DFT results

formula	system	functional	remark	result
bilayer of a-Al2O3 on top of a-InGaZnO4	added S atom (bonded to 1 Ga at 2.25 Å and 3 In at 2.55 to 2.77 Å; 1.6 Å into the amorphous InGaZnO4 from the interface) at an O vacancy with added S (charge 0; 1.6 Å into the amorphous InGaZnO4 from the interface) in a stack	r2SCAN ΔSCF on HSE06 geometries	atoms' shifts narrowly missed their lab check; one small model of the interface	S 2p3/2 core-level binding energy referenced to the a-InGaZnO4 VBM (calibrated against one experimental line) 159.67 eV
1 ML H(fcc)/Ru(0001)	S atom (in a molecule with no bond to the surface; bonded to H and C) of intact adsorbed HexSH, surface coverage 0.99 nm⁻²	RPBE ΔSCF on r2SCAN+rVV10 geometries	its lab check passed, but had no case like this	S 2p3/2 binding energy (referenced to the Fermi level, calibrated to one measured line) 162.88 eV